Within PET-MAD-S 1.6 (machine-learned potential), the Au2Cu2SbSn (100) surface (I4mm) (d_slab = 8.3 Å) is found to have a surface energy of 0.8 J/m².
Within DFT (r2SCAN), a Pt dopant on an Ir site (Pt_Ir) in IrSiY2 (C2) (site fraction 1/7) is found to have a substitution energy of -0.7 eV.
An In dopant on a Mg site (In_Mg) in AlMgZr6 (P4/mmm) (site fraction 1/4) was studied in r²SCAN+rVV10, where its density of states within about 0.4 eV of the Fermi level equals 0.845 states/eV per atom.
Within DFT (r2SCAN), a neutral interstitial F atom (F_i) in AlIn5N3P3 (P3m1) (36-atom simulation cell) is found to have a density of states within about 0.4 eV of the Fermi level of 0.128 states/eV per atom.
Within MACE-MPA-0 (machine-learned potential), a Ru dopant on a Rh site (Ru_Rh) (11-fold site) in AsRh6Sb3Sr (P-6m2) (site fraction 1/18) is found to have a substitution energy of 0.8 eV.
Within hybrid DFT (HSE06), the AuSe5Y6 (010) surface (C2/m) (d_slab = 18.2 Å) is found to have a calculated band gap of 0.0 eV.
the AsS2Sn6Te3 (010) surface (C2/m) (d_slab = 6.4 Å) was studied in DFT (r2SCAN), where its mean distance to the nearest neighbour equals 2.860 Å, its distance between the film's outermost nuclei equals 4.325 Å and its shortest distance between two atoms equals 2.686 Å.
Pb substituting for Al in Ga3AlP3As (Pmm2) (1 in 4) was studied in DFT (r2SCAN), where its substitution energy equals 2.7 eV.
AlCu2InTe4 (I-42m) was studied in HLE17 (remark: doubtful), where its mean electron effective mass equals 0.12 electron masses.
Within HISS, neutral interstitial P (P_i) in As2PTe3Y6 (P-1) (36-atom simulation cell) is found to have a density of states within about 0.4 eV of the Fermi level of 0.264 states/eV per atom.
Within DFT (PBEsol), MgSc2Sn2 (P4/mbm) is found to have a lowest optical phonon at the zone centre (negative if imaginary) of 93.24 cm⁻¹.
Within MGGAC, a neutral B interstitial in Hf3GaN2 (P63/mmc) (48-atom cell) is found to have a density of states within about 0.4 eV of the Fermi level of 0.268 states/eV per atom.
Within AM05, a (110) film of MnAu2Zn (about 9 Å thick, with Pt for the outermost Au) is found to have a net magnetic moment of 1.1 μB per atom.
the dhcp iron monohydride (11-20) surface (d_slab = 3.9 Å) was studied in DFT (r2SCAN), where its distance between the film's outermost nuclei equals 2.454 Å and its shortest distance between two atoms equals 1.805 Å.
NaTbS2 (R-3m) was studied in DFT (PBEsol), where its largest spin moment on one atom equals 5.863 μB.
A Se dopant on a N site (Se_N) in MoNTa (P4/nmm) (site fraction 1/8) was studied in DFT (r2SCAN), where its density of states within about 0.4 eV of the Fermi level equals 0.267 states/eV per atom.
InPdTi6 (Pm-3) was studied in r²SCAN+rVV10, where its density of states within about 0.4 eV of the Fermi level equals 1.177 states/eV per atom.
AsO4Pd (I4_1md) was studied in PBEsol+DMFT, where its largest lasting moment of a d shell in the paramagnet equals 0.462 μB and its largest instantaneous moment of a d shell equals 1.209 μB.
A neutral missing Ga atom (V_Ga) (site 4 of 6) in As3Ga6InSb4 (Imm2) (28-atom cell, μi = μi(pure element)) was studied in DFT (r2SCAN), where its formation energy equals 3.5 eV.
Within hybrid DFT (HSE06), Br3ClCsH2Rb (C2) is found to have a calculated band gap of 5.4 eV.
the C2KRb (010) surface (Pnma) (d_slab = 14.3 Å) was studied in DFT (r2SCAN), where its ionization potential equals 3.7 eV.
Within DFT (r2SCAN), the Ag4Al3 (010) surface (Cm) (d_slab = 5.9 Å) is found to have a density of states within about 0.2 eV of the Fermi level of 0.332 states/eV per atom.
Within DFT (LDA), a Pb substitutional (Pb_Al) in Al (aluminum) (I4/mmm) (site fraction 1/36) (remark: doubtful: it includes the strain energy of another functional's geometry) is found to have a substitution energy of 1.4 eV.
A Ni dopant on a Si site (Ni_Si) in ZnSiO3 (zinc metasilicate) (Ibam) (site fraction 1/8) was studied in DFT (r2SCAN) (remark: doubtful: it includes the strain energy of another functional's geometry), where its substitution energy equals 8.8 eV.
the CaCu2La2O6 (101) surface (I4/mmm) (d_slab = 11.1 Å) was studied in MACE-MPA-0 (machine-learned potential), where its surface energy equals 0.7 J/m².
A neutral missing Zn atom (V_Zn) (site 1 of 3) in Mg2SrZn9 (C2/m) (36-atom cell, μi = μi(pure element)) was studied in DFT (PBEsol), where its formation energy equals 0.6 eV.
the AlZn3 (110) surface (P4/mmm) (d_slab = 9.8 Å) was studied in DFT (r2SCAN), where its mean distance to the nearest neighbour equals 2.726 Å, its distance between the film's outermost nuclei equals 8.134 Å and its shortest distance between two atoms equals 2.703 Å.
HfMoRhZr (F-43m) was studied in DFT (r2SCAN), where its density of states within about 0.4 eV of the Fermi level equals 0.799 states/eV per atom.
Within DFT (PBEsol), an Ag dopant on a Ta site (Ag_Ta) in AlB2-type tantalum diboride (P6/mmm) (site fraction 1/24) is found to have a density of states within about 0.4 eV of the Fermi level of 0.305 states/eV per atom.
Within DFT (r2SCAN), N2V2WZr (Pmma) is found to have a density of states within about 0.4 eV of the Fermi level of 0.479 states/eV per atom.
Within DFT (PBEsol), CuGe3Pd4Sr2 (P-4m2) (remark: doubtful: it relaxed to a cell whose proportions differ from the given one's by over 8%) is found to have a density of states within about 0.4 eV of the Fermi level of 0.533 states/eV per atom.
the low-temperature orthorhombic sodium cyanide (001) surface (Pmmn) (d_slab = 4.9 Å) was studied in MS1, where its ionization potential equals 7.6 eV.